First-principles data

We ran r2SCAN on a Zn atom (bonded to 4 O; 3.18 Å from the defect) at interstitial H (charge -1; as H on metal; nearest metals Zn at 1.6 Å, Ga at 2.9 Å, Zn at 3.0 Å, Zn at 3.2 Å and Ga at 3.4 Å) in amorphous Ga-Zn-O with Ga:Zn = 1:2 (remark: not checked against measurements; a learned potential made the glass; usually not the lowest form at this charge; without the cell's charged background, about 0.2 eV higher per unit of positive charge; with the core hole its sign may differ) and found that its ΔEB(Zn 1s, initial state) with respect to the pristine-film Zn average is -0.41 eV and its ΔEB(Zn 1s, initial state) with respect to the same site in the defect-free cell is -0.28 eV. We ran r2SCAN on a Zn atom (bonded to 4 O; 3.84 Å from the defect) at interstitial H (charge +1; as a hydroxyl; nearest metals Zn at 2.4 Å, In at 2.5 Å, Zn at 2.5 Å, In at 2.9 Å and Zn at 3.1 Å) in amorphous In-Zn-O with In:Zn = 2:1 (remark: not checked against measurements; a learned potential made the glass; without the cell's charged background, about 0.2 eV higher per unit of positive charge; with the core hole its sign may differ) and found that its ΔEB(Zn 1s, initial state) with respect to the pristine-film Zn average is 0.45 eV and its ΔEB(Zn 1s, initial state) with respect to the same site in the defect-free cell is 0.04 eV. When a Zn atom (bonded to 4 O; 3.18 Å from the defect) at an O vacancy holding one H (charge +1; as H on metal; the missing O was bonded to 2 In and 2 Zn; nearest metals Zn at 2.0 Å, Zn at 2.0 Å, In at 2.2 Å, In at 2.9 Å and Zn at 3.2 Å) in amorphous In-Zn-O with In:Zn = 1:5 is calculated with r2SCAN (remark: not checked against measurements; a learned potential made the glass; without the cell's charged background, about 0.2 eV higher per unit of positive charge; with the core hole its sign may differ), the ΔEB(Zn 1s, initial state) with respect to the pristine-film Zn average is 0.05 eV and the ΔEB(Zn 1s, initial state) with respect to the same site in the defect-free cell is 0.07 eV. We ran r2SCAN on a Zn atom (bonded to 4 O; 3.45 Å from the defect) at interstitial H (charge +1; as a hydroxyl; nearest metals Zn at 2.4 Å, Zn at 2.5 Å, Zn at 2.6 Å, Zn at 2.8 Å and Zn at 2.8 Å) in amorphous Ga-Zn-O with Ga:Zn = 1:5 (remark: not checked against measurements; a learned potential made the glass; without the cell's charged background, about 0.2 eV higher per unit of positive charge; with the core hole its sign may differ) and found that its ΔEB(Zn 1s, initial state) with respect to the pristine-film Zn average is 0.35 eV and its ΔEB(Zn 1s, initial state) with respect to the same site in the defect-free cell is 0.16 eV. We ran r2SCAN on a Zn atom (bonded to 4 O; 2.42 Å from the defect) at interstitial H (charge +1; as a hydroxyl; nearest metals Zn at 2.4 Å, Zn at 2.4 Å, Zn at 2.5 Å, In at 2.8 Å and Ga at 2.8 Å) in In-Ga-Zn oxide (amorphous, 1:3:6 metal atomic ratio) (remark: not checked against measurements; a learned potential made the glass; includes a lasting rearrangement of the glass; without the cell's charged background, about 0.2 eV higher per unit of positive charge; with the core hole its sign may differ) and found that its ΔEB(Zn 1s, initial state) with respect to the pristine-film Zn average is 0.32 eV and its ΔEB(Zn 1s, initial state) with respect to the same site in the defect-free cell is 0.19 eV. We ran r2SCAN on a Zn atom (bonded to 5 O; 3.01 Å from the defect) at an O vacancy holding one H (charge -1; as H on metal; the missing O was bonded to 3 In and 2 Zn; nearest metals In at 1.8 Å, Zn at 2.1 Å, In at 2.3 Å, In at 2.8 Å and Zn at 2.9 Å) in amorphous In-Zn oxide (In:Zn = 1:2) (remark: not checked against measurements; a learned potential made the glass; it may ionize in a larger cell; metals trap two of the electrons, and in HSE06 such forms are almost never as stable as charge +1; without the cell's charged background, about 0.2 eV higher per unit of positive charge; with the core hole its sign may differ) and found that its ΔEB(Zn 1s, initial state) with respect to the pristine-film Zn average is -0.27 eV and its ΔEB(Zn 1s, initial state) with respect to the same site in the defect-free cell is 0.23 eV. We ran r2SCAN on a Zn atom (bonded to 5 O; 2.98 Å from the defect) at interstitial H (charge -1; as H on metal; nearest metals Zn at 1.7 Å, Ga at 1.8 Å, In at 2.6 Å, Ga at 3.0 Å and Zn at 3.0 Å) in In-Ga-Zn oxide (amorphous, 2:1:3 metal atomic ratio) (remark: not checked against measurements; a learned potential made the glass; usually not the lowest form at this charge; without the cell's charged background, about 0.2 eV higher per unit of positive charge; with the core hole its sign may differ) and found that its ΔEB(Zn 1s, initial state) with respect to the pristine-film Zn average is -0.23 eV and its ΔEB(Zn 1s, initial state) with respect to the same site in the defect-free cell is 0.00 eV.